Simulation summary

r²SCAN predicts that BiCa (space group P6$_3$/mmc) has a superconducting transition temperature for μ* = 0.10 of 0.34 K and a superconducting transition temperature for μ* = 0.16 of 0.00 K.